Computed values

TaMoS₂Se₂ (space group P-6m2), Fe_{Ta} defect, 1 in 4 by DFT-PBEsol (remark: doubtful: it includes the strain energy of another functional's geometry) => energy of substitution 1.97 eV
InAl₂N₃ (space group Cm), O_{N} defect (site 2 of 6), 1 in 18 by SevenNet-0 (machine-learned potential) => energy of substitution -2.97 eV
ordered W₀.₂₅Mo₀.₇₅C (space group Imm2), Ta_{W} defect, 1 in 4 by PET-MAD-S 1.6 (machine-learned potential) => energy of substitution -0.48 eV
thorianite (ThO₂), N_{O} defect, 1 in 16 by SevenNet-0 (machine-learned potential) => energy of substitution 5.22 eV
CuGaSe₂ (space group P3m1), Al_{Ga} defect, 1 in 9 by PBE+D3(BJ) (remark: doubtful: it includes the strain energy of another functional's geometry) => energy of substitution -0.46 eV
Pb4SSeTe2 (space group R3m), Cl substituting for S, 1 in 4 by DFT (LDA) (remark: doubtful) => energy of substitution -0.31 eV
WMoS₂Te₂ (space group P3m1), P_{Te} defect (next to 3 Mo), 1 in 8 by SevenNet-l3i5+D3(BJ) (machine-learned potential) => energy of substitution -0.41 eV
AlBNP (space group P3m1), Ga_{Al} defect, 1 in 9 by PBE+D3(BJ) => energy of substitution 1.53 eV
ordered CdSe₀.₂₅Te₀.₇₅ (space group P3m1), Bi_{Te} defect (site 1 of 3), 1 in 12 by DFT-PBE => energy of substitution 1.75 eV
Mo₄S₃Se₂Te₃ (space group Cm), I_{Te} defect (site 3 of 3), 1 in 6 by PBE+D3(BJ) => energy of substitution 0.53 eV
K (space group Im-3m), Sr substituting for K, 1 in 32 by DFT-PBE => energy of substitution 0.40 eV
Ta2Si (space group I4/mcm), Nb substituting for Ta, 1 in 16 by DFT-r2SCAN => energy of substitution -0.06 eV
Ga₄B₂P₅Sb (space group P3m1), Zn_{Ga} defect (site 2 of 4), 1 in 16 by MACE-MPA-0 (machine-learned potential) => energy of substitution 0.39 eV
MgRh6As4 (space group P-6m2), Pt substituting for Rh (4-fold site), 1 in 18 by DFT-PBE (remark: doubtful: it includes the strain energy of another functional's geometry) => energy of substitution 0.36 eV
SbVS₄ (space group P-6m2), Pb_{Sb} defect, 1 in 4 by PBE+D3(BJ) => energy of substitution 0.65 eV
ordered Mg₀.₅Zn₀.₅O (space group P-4m2), Sb_{Mg} defect, 1 in 8 by MACE-MPA-0+D3(BJ) (machine-learned potential) => energy of substitution 5.15 eV
ordered Zr₀.₄Ti₀.₆N (space group R-3m), vanadium incorporated on the titanium sublattice (site 1 of 2), 1 in 12 by DFT-PBEsol => energy of substitution 1.63 eV
ordered Ga₀.₂₅Al₀.₇₅N (space group Pm), C_{N} defect (site 2 of 4), 1 in 16 by DFT-r2SCAN => energy of substitution 4.50 eV
CuGaSiO4 (space group Cc), Mn substituting for Cu, 1 in 6 by DFT-r2SCAN => energy of substitution -1.71 eV
sulvanite-type Cu₃NbSe₄, Mo_{Nb} defect, 1 in 4 by DFT-r2SCAN => energy of substitution 2.15 eV
NbP (space group I41md), As substituting for P, 1 in 18 by MACE-MPA-0 (machine-learned potential) => energy of substitution 0.71 eV
ordered Si₀.₅Ge₀.₃₇₅Sn₀.₁₂₅ (space group P3m1), Sb_{Si} defect (next to 4 Si), 1 in 16 by revPBE (remark: doubtful: it includes the strain energy of another functional's geometry) => energy of substitution 0.61 eV
ZrGeO4 (space group P4/nbm), Bi substituting for Ge, 1 in 4 by DFT (LDA) (remark: doubtful: it includes the strain energy of another functional's geometry) => energy of substitution 4.64 eV
Ge₂SbAuTe₅ (space group P3m1), As_{Te} defect (next to 6 Ge), 1 in 20 by DFT-r2SCAN (remark: doubtful: it includes the strain energy of another functional's geometry) => energy of substitution 0.37 eV
Ta₃TiC₄ (space group Pm-3m), Cl_{C} defect (next to 6 Ta), 1 in 16 by r2SCAN+SOC (remark: doubtful: it includes the strain energy of another functional's geometry) => energy of substitution 3.39 eV
TiSiC₂ (space group P3m1), Ta_{Ti} defect (site 3 of 4), 1 in 12 by DFT-PBEsol => energy of substitution 0.79 eV
W2AlGaB2 (space group C2), Zn substituting for Al, 1 in 5 by r2SCAN+SOC (remark: doubtful: it includes the strain energy of another functional's geometry) => energy of substitution 0.45 eV
Co (space group Fd-3m), Rh_{Co} defect (16-fold site), 1 in 24 by SevenNet-0 (machine-learned potential) => energy of substitution -0.21 eV
delafossite AgGaO₂ (space group R-3m), S_{O} defect, 1 in 14 by DFT-r2SCAN => energy of substitution 2.92 eV
NbNiAl2 (space group I-4m2), Hg substituting for Al (site 1 of 2), 1 in 18 by DFT-r2SCAN (remark: doubtful: it includes the strain energy of another functional's geometry) => energy of substitution 1.80 eV
ZnIn₂S₄ (space group I4₁/amd), Li_{Zn} defect, 1 in 4 by DFT-PBEsol => energy of substitution 0.13 eV
Sn2HfGeN4 (space group Cm), Al substituting for Ge, 1 in 4 by BLYP (remark: doubtful: it includes the strain energy of another functional's geometry) => energy of substitution -2.42 eV